A neutral Si-site vacancy (V_Si) (site 4 of 4) in Ge₂Si (space group P3m1, #156) (48-atom cell) was studied in PBEsol, where its mean radial shift ⟨Δr⟩ of the defect's first neighbours (negative if inward) equals -0.556 Å and its max. displacement of host atoms equals 2.110 Å. Within rev-vdW-DF2, a slab model of the (010) surface of ordered TaAs₀.₅P₀.₅ (about 8 Å thick ({100} on the underlying tetragonal axes), with Sb for the outermost As) is found to have an electronic density of states near the Fermi level (within about 0.2 eV) of 0.589 states/eV per atom. The (110) surface of thortveitite-type indium disilicate (15.6 Å film) was studied in PW91 (remark: doubtful: it includes the strain energy of another functional's geometry), where its specific surface energy equals 0.83 J m⁻². The (11-20) surface of CdHgTe2 (space group P3m1) (9.2 Å film) was studied in PBEsol, where its ionisation energy equals 5.21 eV. The (001) surface of Pd (palladium) (space group Fm3̄m, #225) (3.9 Å film) was studied in PBEsol, where its electronic density of states near the Fermi level (within about 0.2 eV) equals 2.075 states/eV per atom. Within r2SCAN+rVV10, a substitutional S impurity at the N site (S_N) (site 3 of 4) in hafnium titanium nitride HfTi₆N₇ (space group I4/mmm, #139) (7.14% S) is found to have an electronic density of states near the Fermi level (within about 0.4 eV) of 0.373 states/eV per atom. A substitutional B impurity at the C site (B_C) (site 2 of 2) in GeC₃O₈ (space group C2, #5) (1 in 6) was studied in r2SCANh, where its computed maximum gap around the Fermi energy equals 5.234 eV, its computed energy separation between the highest filled and lowest empty states equals 0.480 eV, its M_tot per cell equals 1 μB and its largest local magnetic moment (spin contribution) equals 0.171 μB. Within r2SCAN, the (010) surface of ZrTa2C3 (space group Pmmn) (4.6 Å film) is found to have an electronic density of states near the Fermi level (within about 0.2 eV) of 0.318 states/eV per atom. InAl2AsBi2 (space group Cm) was studied in SevenNet-0 (machine-learned potential), where its formation energy from the elements equals -0.08 eV/atom. Within r2SCAN, the (001) surface of orthorhombic nickel monosilicide (space group Pnma, #62) (8.4 Å film) (remark: doubtful: it includes the strain energy of another functional's geometry) is found to have a specific surface energy of 1.99 J m⁻². When bulk GaAs (ZnS type, F-43m) is measured, the band gap is 1.35 eV (298 K). Within LDA, the (101̄0) surface of WZ gallium arsenide (3.4 Å film) is found to have a computed VBM–CBM gap of 1.74 eV. Within PBE, the lithium bismuth hafnium oxide LiBiHf₂O₆ (space group R3, #146) is found to have a me* of 0.61 m0. Within PBEsol, a substitutional In impurity at the Sn site (In_Sn) in ordered Sn₀.₅Si₀.₅O₂ (space group P4̄2₁m, #113) (1 in 4) (remark: doubtful) is found to have a substitution energy E_sub of 1.86 eV. Within PBE, the (11-20) surface of B3N2P (space group P3m1) (6.9 Å film) (remark: doubtful: it includes the strain energy of another functional's geometry) is found to have a specific surface energy of 0.48 J m⁻². A substitutional Bi impurity at the Ti site (Bi_Ti) in ordered Hf₁.₅Ti₀.₅N (space group Cc, #9) (1 in 6) was studied in PBE, where its electronic density of states near the Fermi level (within about 0.4 eV) equals 0.530 states/eV per atom. Within PET-OMAD-S (machine-learned potential), the silver gold cadmium antimonide Ag₃AuCd₄Sb₄ (space group P4̄3m, #215) is found to have a Voigt–Reuss–Hill shear modulus of 8.87 GPa, a Hill-averaged Young's modulus of 25.53 GPa, a highest Γ-point phonon frequency of the simulation cell of 150.3 cm⁻¹, a Poisson's ratio (Voigt–Reuss–Hill average) of 0.439, a vL (polycrystal) of 3.072 km/s and a transverse sound velocity vt of the polycrystalline aggregate of 1.015 km/s.